Q: What does harmonic transition-state theory on rev-vdW-DF2 give for chlorine loss from adsorbed SiClF3 (SiClF3* → SiF3* + Cl*) on the Si/Ti-terminated C54-TiSi2(131) slab with bulk axes a < b < c (remark: this method missed its lab check on barriers)?
A: The log10 of the forward rate constant in s⁻¹ (200 °C) is 11.2, the log10 of the forward rate constant in s⁻¹ (300 °C) is 11.4, the log10 of the forward rate constant in s⁻¹ (400 °C) is 11.6, the log10 of the backward rate constant in s⁻¹ (300 °C, per site at unit coverages) is -5.1 and the log10 of the reaction probability per collision from the gas (300 °C) is -0.2.

Q: What does harmonic transition-state theory on rev-vdW-DF2 give for the SiH(a) → H(a) + Si(a) dissociation step on the Cu(111) facet (remark: this method missed its lab check on barriers)?
A: The log10 of the forward rate constant in s⁻¹ (200 °C) is 8.9, the log10 of the forward rate constant in s⁻¹ (300 °C) is 9.7, the log10 of the forward rate constant in s⁻¹ (400 °C) is 10.2 and the log10 of the backward rate constant in s⁻¹ (300 °C, per site at unit coverages) is 11.4.

Task: estimate the harmonic transition-state theory on rev-vdW-DF2 result for the dissociation of adsorbed HCOOH into adsorbed CHOH and O on Ni(111) (remark: this method missed its lab check on barriers).
Answer: log10 of the forward rate constant in s⁻¹ (200 °C) 0.9, log10 of the forward rate constant in s⁻¹ (300 °C) 2.8, log10 of the forward rate constant in s⁻¹ (400 °C) 4.1, log10 of the backward rate constant in s⁻¹ (300 °C, per site at unit coverages) 3.6 and log10 of the reaction probability per collision from the gas (300 °C) -8.0

Q: What does harmonic transition-state theory on rev-vdW-DF2 give for the reaction cyclo[CH2CH2CH2CHCHCH]* → chd* + H* on Ru/Si-terminated CsCl-type RuSi(110) (chd: 1,3-cyclohexadiene) (remark: this method missed its lab check on barriers)?
A: The log10 of the forward rate constant in s⁻¹ (200 °C) is 6.4, the log10 of the forward rate constant in s⁻¹ (300 °C) is 7.5, the log10 of the forward rate constant in s⁻¹ (400 °C) is 8.4 and the log10 of the backward rate constant in s⁻¹ (300 °C, per site at unit coverages) is 6.0.

Task: estimate the harmonic transition-state theory on RPBE//rev-vdW-DF2 result for cyclo[C(CHCH3)CHCHCHCH]* → CH3CHC(CH)CHCHCH* on Si-terminated CoSi2(111).
Answer: log10 of the forward rate constant in s⁻¹ (200 °C) 1.7, log10 of the forward rate constant in s⁻¹ (300 °C) 3.6, log10 of the forward rate constant in s⁻¹ (400 °C) 4.9, log10 of the backward rate constant in s⁻¹ (300 °C) 7.1 and log10 of the reaction probability per collision from the gas (300 °C) -13.7

Q: What does harmonic transition-state theory on optB88-vdW//rev-vdW-DF2 give for the reaction CH3OH* → CH2OH* + H* on Co/Si-terminated CoSi(100) (remark: the same calculation in rev-vdW-DF2 missed its lab check on barriers)?
A: The log10 of the forward rate constant in s⁻¹ (200 °C) is 3.2, the log10 of the forward rate constant in s⁻¹ (300 °C) is 4.9, the log10 of the forward rate constant in s⁻¹ (400 °C) is 6.1, the log10 of the backward rate constant in s⁻¹ (300 °C, per site at unit coverages) is 8.7 and the log10 of the reaction probability per collision from the gas (300 °C) is -4.4.

Task: estimate the harmonic transition-state theory on RPBE//rev-vdW-DF2 result for the reaction N2H4* + Br* → NH2NH* + HBr* on W(110) (remark: a lower path, on which other bonds change too, may exist).
Answer: log10 of the forward rate constant in s⁻¹ (200 °C, per site at unit coverages) -6.9, log10 of the forward rate constant in s⁻¹ (300 °C, per site at unit coverages) -3.2, log10 of the forward rate constant in s⁻¹ (400 °C, per site at unit coverages) -0.6 and log10 of the backward rate constant in s⁻¹ (300 °C, per site at unit coverages) 4.7

Q: What does harmonic transition-state theory on optB88-vdW//rev-vdW-DF2 give for the reaction SiCl* + H* → HCl* + Si* on Si-terminated NiSi2(111) (remark: the same calculation in rev-vdW-DF2 missed its lab check on barriers)?
A: The log10 of the forward rate constant in s⁻¹ (200 °C, per site at unit coverages) is 0.9, the log10 of the forward rate constant in s⁻¹ (300 °C, per site at unit coverages) is 3.0, the log10 of the forward rate constant in s⁻¹ (400 °C, per site at unit coverages) is 4.5 and the log10 of the backward rate constant in s⁻¹ (300 °C, per site at unit coverages) is 9.2.